Hf2TiVTa4Ge4 (space group Amm2); HSE (remark: doubtful: the cell and its end members may not have kept one structure); excess enthalpy over a mechanical mixture of I4mm HfTiTa2Ge2 and I4mm HfVTa2Ge2 -0.668 meV atom⁻¹